[LC-ωPBE-D3(BJ)/SMD//B3LYP-D4] Si–Si bond rupture in aqueous medium with OH⁻ as the etching species (silicon represented by the cluster SiH(SiH3)2–SiH3), 2 additional explicit water molecules, 1 M etchant, associative mechanism (remark: this method missed its lab check): ΔG(separated reactants → reactant complex) at 25 °C = 30.9 kJ/mol, ΔG of TS1 for Si-O bond formation at 25 °C with respect to the separate reactants = 45.8 kJ/mol, free energy of intermediate 1 (adduct) at 25 °C with respect to the separated reactants = 32.8 kJ/mol, Gibbs free energy of TS2 (Si–Si bond cleavage) relative to the separated reactants at 25 °C = 66.5 kJ/mol, G_rel of intermediate 2 after bond scission and attachment of a new group to the center (25 °C, reference: separated reactants) = 54.8 kJ/mol, ΔG‡ for H transfer via TS3 measured from the separated reactants at 25 °C = 53.6 kJ/mol
[r2SCAN-D4/SMD//B3LYP-D4] Sc–O bond cleavage in the scandium silicate cluster model Sc(OH)2(H2O)–OSi(OH)3 by HF with H3O⁺ in aqueous solution, 3 extra explicit H2O, [preassociated etchant] = 1 M, via initial coordination of the entering group to the metal (remark: this method missed its lab check; includes the metal's uptake of water; the metal may hold too few waters; forms with a further bridge, which can be much lower, were left out): ΔG(separated reactants → reactant complex) at 25 °C = -118.3 kJ/mol, ΔG of TS1 for Sc-F bond formation at 25 °C with respect to the separate reactants = -91.1 kJ/mol, Gibbs free energy of the first intermediate (bond intact, new non-water ligand on the metal) relative to the separated reactants at 25 °C = -143.7 kJ/mol, free energy at 25 °C of the second activated complex (2 hydrogen transfers) relative to the sum of the individual reactant free energies = -111.3 kJ/mol, ΔG(separated reactants → Int2) at 25 °C, with the bond still intact and a new ligand other than water on the metal = -119.0 kJ/mol, free energy at 25 °C of the third activated complex (cleavage of the Sc-O bond) with the separated reactants taken as zero = -94.6 kJ/mol
[ωB97M-V/C-PCM//B3LYP-D4] aqueous reaction Si(OH)3-OH + HF2⁻ (Si–O bond scission), 4 additional explicit water molecules, 1 M etchant, associative mechanism (remark: this method missed its lab check): ΔG(separated reactants → reactant complex) at 25 °C = 1.7 kJ/mol, ΔG_TS1 referenced to the separate reactants (Si–F bond making and H transfer, T = 25 °C) = 54.4 kJ/mol, free energy of intermediate 1 (adduct) at 25 °C with respect to the separated reactants = 27.7 kJ/mol, free energy of intermediate 2 (an adduct) with respect to the isolated reactants at 25 °C = 22.5 kJ/mol, free energy at 25 °C of the third activated complex (cleavage of the Si-O bond) with the separated reactants taken as zero = 21.6 kJ/mol, G(product complex) − G(separated reactants) at 25 °C = -9.8 kJ/mol
[PBE0-D3(BJ)/SMD//B3LYP-D4] Si-O scission by HF with H3PO4 (aqueous, SiO2 modeled as the cluster Si(OH)F2-OSi(OH)3), with 3 extra water molecules treated explicitly, 1 mol L⁻¹ preassembled etchant, via an associative pathway (remark: this method missed its lab check): ΔG(separated reactants → reactant complex) at 25 °C = 4.2 kJ/mol, ΔG_TS1 referenced to the separate reactants (Si–F bond making and H transfer, T = 25 °C) = 30.3 kJ/mol, free energy of intermediate 1 (adduct) at 25 °C with respect to the separated reactants = -0.4 kJ/mol, free energy of intermediate 2 (an adduct) with respect to the isolated reactants at 25 °C = 34.1 kJ/mol, free energy at 25 °C of the third activated complex (cleavage of the Si-O bond) with the separated reactants taken as zero = 35.2 kJ/mol, G(product complex) − G(separated reactants) at 25 °C = 26.1 kJ/mol
[LC-ωPBE-D3(BJ)/SMD//B3LYP-D4] the aqueous cleavage of the Si-O bond of Si-OH at a corner of the cage Si4O6, whose other corners bear H (a cluster model of SiO2) by water (helped by H3PO4), 3 further explicit waters, etchant at 1 mol/L, associative path (remark: this method missed its lab check): ΔG(separated reactants → reactant complex) at 25 °C = 10.7 kJ/mol, ΔG of TS1 for Si-O bond formation at 25 °C with respect to the separate reactants = 49.0 kJ/mol, free energy of intermediate 1 (adduct) at 25 °C with respect to the separated reactants = 31.5 kJ/mol, Gibbs free energy change for forming the third intermediate (adduct) from the isolated reactants at 25 °C = 33.0 kJ/mol, Gibbs free energy of the fourth transition state (Si-O bond cleavage) relative to the separated reactants at 25 °C = 50.0 kJ/mol, G(product complex) − G(separated reactants) at 25 °C = 14.0 kJ/mol
[PBE0-D3(BJ)/SMD//B3LYP-D4] H2SO4-mediated Al–N bond scission in the AlN model cluster Al(OH)2(H2O)-NHAl(OH)2(H2O) in water, 3 extra explicit H2O, [preassociated etchant] = 1 M, via initial coordination of the entering group to the metal (remark: this method missed its lab check; includes the metal's uptake of water; the metal may hold too few waters; forms with a further bridge, which can be much lower, were left out): ΔG(separated reactants → reactant complex) at 25 °C = -73.3 kJ/mol, ΔG of TS1 for Al-O bond formation at 25 °C with respect to the separate reactants = -25.7 kJ/mol, ΔG‡ of the second TS (Al–N scission with H transfer, 25 °C) measured from the separated reactants = -20.7 kJ/mol, G(product complex) − G(separated reactants) at 25 °C = -118.7 kJ/mol
[ωB97M-V/SMD//B3LYP-D4] Si-O bond breaking by HF2⁻(aq) in SiO2 modeled as a SiF3-OSiH3 cluster, 2 additional explicit water molecules, 1 M etchant, associative mechanism (remark: this method missed its lab check): ΔG(separated reactants → reactant complex) at 25 °C = 22.4 kJ/mol, free energy of intermediate 1 (adduct) at 25 °C with respect to the separated reactants = -20.0 kJ/mol, Gibbs free energy of TS2 (Si–F bond formation with H transfer) relative to the separated reactants at 25 °C = -7.6 kJ/mol, free energy of intermediate 2 (an adduct) with respect to the isolated reactants at 25 °C = -15.0 kJ/mol, relative free energy of TS3 (2 H transfers, 25 °C, isolated reactants = 0) = -11.8 kJ/mol, Gibbs free energy change for forming the third intermediate (adduct) from the isolated reactants at 25 °C = -45.6 kJ/mol
[LC-ωPBE-D3(BJ)/SMD//B3LYP-D4] the aqueous cleavage of the Si-O bond of SiF3-OSiH3 (a cluster model of SiO2) by NH2OH (by its O), 3 further explicit waters, etchant at 1 mol/L, associative path (remark: this method missed its lab check): ΔG(separated reactants → reactant complex) at 25 °C = 28.6 kJ/mol, ΔG of TS1 for Si-O bond formation at 25 °C with respect to the separate reactants = 29.2 kJ/mol, free energy of intermediate 1 (adduct) at 25 °C with respect to the separated reactants = 18.9 kJ/mol, Gibbs free energy of the second transition state (H transfer) relative to the separated reactants at 25 °C = 23.2 kJ/mol, free energy of intermediate 2 (an adduct) with respect to the isolated reactants at 25 °C = -21.6 kJ/mol, relative Gibbs energy of the third transition state (Si-O bond formation, 25 °C, separated reactants = 0) = -1.5 kJ/mol